Computed values

dipolar dissociation (DD) channel e⁻ + TaCl4(OSiH3) → [SiH3O]⁻ + [TaCl4]⁺ + e⁻ (gas phase) | CCSD(T)//ωB97X-D3(BJ) (remark: not checked against measurements) | thermochemical threshold energy at 0 K: 8.69 eV
HCOOH* dissociating into COOH* and H* on Mo (110) precovered with 1.1 methylbenzene per square nanometre, 1.75 nm² cell | r2SCAN+rVV10//rev-vdW-DF2 (remark: not checked against measurements) | reaction energy (each species adsorbed separately): -0.56 eV
the reaction Si3H8* → SiH3SiHSiH3* + H* on Co/Si-terminated CoSi(100) precovered with 8.5 Cl per nm², 1.17 nm² cell | optB88-vdW//rev-vdW-DF2 (remark: the same calculation in rev-vdW-DF2 missed its lab check on clean surfaces' barriers; the surface itself rearranges; the layer rearranges into a higher form than its reference, and a lower one may exist; the barrier may be too low, as DFT didn't follow the whole path; it binds differently on the clean surface; the clean surface's value is doubtful) | energy of the transition state less that on the clean surface, both relative to the gas: 4.04 eV
monoclinic ZrO2, substitutional chlorine on the oxygen site paired with a fluorine interstitial, charge -1, spin 1/2, on the O site with 3 Zr at a mean 2.09 Å, about C1 symmetry, nucleus: Zr with 7 O at 2.04 to 2.35 Å and 1 Cl at 3.26 Å, 4.01 Å from the atom with the most spin | PBEsol on HSE06 geometries (remark: hardly checked against measurements for such a metal; much of the isotropic part may be the PAW potential's error; the isotropic part is numerically unsure by about 3 MHz; the orbital term is left out, and may be large; the isotropic part lacks core polarization) | isotropic ⁹¹Zr hyperfine coupling a: 2.93 MHz
F2 adsorbed on the hydroxylated bixbyite In2O3 (111) surface (3.4 bridging OH nm⁻²), coverage 0.56 per nm², intact | HSE06-D3//r2SCAN+rVV10 (remark: not checked against measurements; partly dissociated, with a bond stretched by over 18%; at best metastable, as a reacted form is lower in r2SCAN+rVV10) | adsorption energy (negative if bound): 0.00 eV
additional F atom in a-Ta2N, in one cell, at the most stable site, with nearby atoms Ta 2.07, Ta 2.09, Ta 2.51 Å away, without zero-point energy | r²SCAN (remark: not checked against measurements; a site's energy may be too low, if the glass itself settled; a most stable site has a host atom moved to another place, and a lower one may have been missed; a learned potential made the glass) | solution energy at the most stable site (per atom, from F2 gas): -3.65 eV
a single Ge adatom on Ge(100)-(2×1), with one H on each dimer atom | r2SCAN+rVV10 | distance to the nearest Ge atom (at its lowest site): 2.45 Å | height above the clean surface's outermost atom (at its lowest site): 0.12 Å | Bader charge (at its lowest site): 0.23 e | magnitude of its Hirshfeld spin moment (at its lowest site): 0.00 μB
gaseous PCl2(hmds), name: (bis(trimethylsilyl)amino)dichlorophosphine | PBE0-D3(BJ)//ωB97X-D3(BJ) (remark: not checked against measurements) | vertical ionization energy: 8.82 eV | adiabatic ionization energy: 7.95 eV | adiabatic electron affinity: 1.17 eV | anion vertical detachment energy: 3.38 eV
Be-doped 3C-SiC (F-43m) with 3.12% of the C sites substituted (1.5×10²¹ cm⁻³), periodic array of neutral dopants, at the undoped r2SCAN lattice, site symmetry -42m, no spin-orbit coupling | r²SCAN (remark: not checked against measurements; another form is close in energy, and other methods may prefer it; the valence band edge is ill-defined) | theoretical mean energy of the majority-spin impurity band in the gap (above the valence band edge): 0.50 eV | theoretical bottom of the majority-spin impurity band in the gap (above the valence band edge): 0.07 eV | theoretical top of the majority-spin impurity band in the gap (above the valence band edge): 0.79 eV | filling of the majority-spin impurity band in the gap: 100 % | share on Be of the majority-spin impurity band in the gap: 24 % | share on Be's neighbors of the majority-spin impurity band in the gap: 26 %
Ta [Im-3m], substitutional Mg on the Ta site at the 1/2⟨111⟩ 71° mixed dislocation, Burgers vector 1/2⟨111⟩, line along ⟨111⟩, glide plane (110), one defect per 8.5 Å of line | GGA-PBEsol | distance from Mg to its nearest atom (in the bulk): 2.88 Å | Löwdin charge of Mg (in the bulk): 1.20 e
clean monoclinic HfO2(001) surface, C atom (bonded to 2 H, C and Ga, and to Hf of the surface) of intact adsorbed GaEt3, coverage 0.95 per nm² | r2SCAN ΔSCF on r2SCAN+rVV10 geometries (remark: not checked against measurements; the surface is metastable, as it has a lower form) | core-level C 1s binding-energy shift (relative to C bonded to 2 H, C and Ga in gaseous GaEt3): -0.21 eV | initial-state part of the C 1s shift (relative to C bonded to 2 H, C and Ga in gaseous GaEt3): 1.24 eV | final-state (screening) part of the C 1s shift (relative to C bonded to 2 H, C and Ga in gaseous GaEt3): -1.45 eV
ZrCl4 adsorption on the pristine 2×1 diamond(100) surface with symmetric dimers, coverage 0.99 per nm², intact | r2SCAN+rVV10 (remark: partly dissociated, with a bond stretched by over 18%) | deformation energy of the surface: 1.97 eV | deformation energy of the adsorbate: 3.79 eV | interaction energy of the deformed adsorbate and surface: -7.41 eV | nonlocal dispersion term of the adsorption energy: -0.70 eV | zero-point energy change on adsorption: 0.05 eV | highest harmonic wavenumber of the adsorbate: 372 cm-1
Ru [P6_3/mmc], S at a vacancy trap site, S next to 9 Ru, including the vacancy's formation, S taken from H2S with release of H2 | r²SCAN (remark: not checked against measurements) | solution energy (without zero-point energy): 2.08 eV | solution energy (with zero-point energy): 1.98 eV
wurtzite ZnO, clean (10-10) surface, ordered monolayer of the sulfonic acid C8H18O3S (R-SO3H → RSO3* + H*, R = octyl, H* on a surface anion), 2.98 molecules per nm², 1 per cell | rev-vdW-DF2 | number of gauche bonds in the tails: 0 per cell | mean number of bonds to the surface: 2 per molecule | mean bond length from the molecule's O to the surface's Zn: 2.01 Å
H-passivated Si(100)-2×1 surface made up of H–Si–Si–H dimers, band of the bend of CH bonded to two C and Si (mixed with the C-C stretch of CH bonded to two C; the 2nd highest in wavenumber of 3 such; one mode per cell) at the reacting site after the step Si-H* + CoCp2 → Si-C5H5* + CoH(C5H5), 1.2 nm² cell | rev-vdW-DF2 (remark: the product may have lower forms) | harmonic wavenumber: 978 cm-1
Ti(N(CH3)2)2Cl2 adsorbed on Al-terminated Al3Ti(110) precovered with 2.9 CH3CH(CH2)CH3 per nm², 1.4 nm² cell | r2SCAN+rVV10//rev-vdW-DF2 (remark: the search may have missed a lower arrangement of the layer; a rough estimate, and no saddle; the path's top lies elsewhere) | energy to press the molecule through the layer, relative to the gas: 0.14 eV
ordered Hf0.5Zr0.5O2 [Pc], substitutional carbon on the oxygen site paired with substitutional yttrium on the zirconium site, an ordered alloy, in its lowest form at each charge | HSE06 (remark: the supercell may bias an open shell's anisotropy; not checked against measurements) | change in formation energy at a hydrostatic volume change of -1.5% (charge +2, Fermi level at the valence band top): 247 meV | change in formation energy at a hydrostatic volume change of +1.5% (charge +2, Fermi level at the valence band top): -262 meV | change in formation energy at -2% biaxial strain in the (001) plane (charge +2, Fermi level at the valence band top): 402 meV | change in formation energy at +2% biaxial strain in the (001) plane (charge +2, Fermi level at the valence band top): -478 meV | change in formation energy at -1% strain under uniaxial stress along [100] (charge +2, Fermi level at the valence band top): 64 meV | change in formation energy at +1% strain under uniaxial stress along [100] (charge +2, Fermi level at the valence band top): -72 meV
surface HBr dissociation, HBr* → Br* + H*, on Mo–Si-terminated tetragonal MoSi2(110) | harmonic transition-state theory on optB88-vdW//rev-vdW-DF2 (remark: the same calculation in rev-vdW-DF2 missed its lab check on barriers; the saddle is mainly another motion than the bond's breaking) | log10 of the forward rate constant in s⁻¹ (200 °C): 12.5 | log10 of the forward rate constant in s⁻¹ (300 °C): 12.6 | log10 of the forward rate constant in s⁻¹ (400 °C): 12.7 | log10 of the backward rate constant in s⁻¹ (300 °C, per site at unit coverages): 1.1 | log10 of the reaction probability per collision from the gas (300 °C): 0.0
(010)-oriented β-Ga2O3 with a hydroxylated surface (terminal OH: 5.8 × 10¹⁴ cm⁻², bridging OH: 5.8 × 10¹⁴ cm⁻²), C atom (in C11H25HfN3; bonded to 3 H and N; C-N 1.45 Å; one of 5 alike) of reacted HfCp(NMe2)3 (turned into C11H25HfN3 (with H2 from the slab, on O)), coverage 0.73 per nm² | r2SCAN ΔSCF on r2SCAN+rVV10 geometries (remark: not checked against measurements; other products may be lower) | core-level C 1s binding-energy shift (relative to C bonded to 3 H and N in gaseous HfCp(NMe2)3): 0.20 eV | initial-state part of the C 1s shift (relative to C bonded to 3 H and N in gaseous HfCp(NMe2)3): 1.03 eV | final-state (screening) part of the C 1s shift (relative to C bonded to 3 H and N in gaseous HfCp(NMe2)3): -0.83 eV
a-In–Ga–Zn–O with cation ratio In:Ga:Zn = 3:2:1, O atom (bonded to 2 Ga and 2 Zn at 1.88 to 2.37 Å), defect-free, quenched sample 6 | r²SCAN (remark: such values missed their lab check; a learned potential made the glass) | quadrupole coupling C_Q of ¹⁷O: 3.90 MHz | field-gradient asymmetry η: 0.29
a shorted capacitor of polar (Pca21) HfO2 (111) between Ru(0001) electrodes, 6 cation planes thick, hcp Ru strained to fit the film, abrupt single-domain model, polarization counted from cubic fluorite, with 1 O added for each outermost cation at its top interface, polarized toward the top interface | PBEsol on r2SCAN+rVV10 geometries (remark: not checked against measurements; includes any change in the interface's reconstruction) | energy change from the stoichiometric interface (relative to O2 at 0 K, uncorrected): -2.57 eV per O added
2-atom zinc nucleus on the clean RuAl(110) surface, lowest form found, unreacted with the surface | r2SCAN+rVV10 (remark: this method missed its lab check; the program warned about an electronic state; the slab's magnetism may be an artefact) | binding energy per atom against isolated adatoms (positive if bound): 0.13 eV | energy to detach one atom as an isolated adatom: 0.26 eV | energy per atom relative to the bulk metal: -0.43 eV | binding energy per atom against free atoms (positive if bound): 2.12 eV
In-Ga-O in the amorphous phase (In:Ga at. ratio 1:5), O atom (bonded to 3 Ga; 3.10 Å from the defect) at an O vacancy holding one H (charge -1; as H on metal; the missing O was bonded to 3 Ga; nearest metals Ga at 1.6 Å, Ga at 1.8 Å, Ga at 2.5 Å, Ga at 3.4 Å and Ga at 3.6 Å) | HSE06 on r2SCAN geometries (remark: such values missed their lab check; a learned potential made the glass; metals trap two of the electrons, and in HSE06 such forms are almost never as stable as charge +1) | quadrupole coupling C_Q of ¹⁷O: 6.31 MHz
a free-standing (101) film of 6 cation layers cut from tetragonal (P42/nmc) Hf0.5Zr0.5O2, indexed on a 3.6 × 3.6 × 5.2 Å cell, Hf and Zr in alternate planes, bare, doped with 2 Ga for Hf and 1 O vacancy per 45 Å² cell, dopants in the second cation layer | r2SCAN+rVV10 (remark: not checked against measurements; the doped film is only metastable) | solution energy (taking up β-Ga2O3 and giving off monoclinic HfO2): 0.545 eV per Ga | change on doping in the vacuum-level step (face near the dopants minus far face): -0.80 eV